{"formula": "chromium nitride", "sg": "No. 187", "xc": "r2SCAN", "density [g/cc]": 6.46, "signed distance to the hull of all other phases (positive above) [meV per atom]": 333, "cohesive energy [eV/atom]": 4.67, "Fermi-level density of states [per eV per atom]": 0.37, "experimental value": "CrN (cubic, Fm-3m): density 6.14 g/cm³ (theoretical); CrN (rock-salt, Fm-3m): cohesive energy 5.15 eV per atom"}
{"formula": "Na3YCl6", "sg": "R-3", "xc": "PBE", "density [g/cc]": 2.19, "signed distance to the hull of all other phases (positive above) [meV per atom]": -8, "cohesive energy [eV/atom]": 3.66}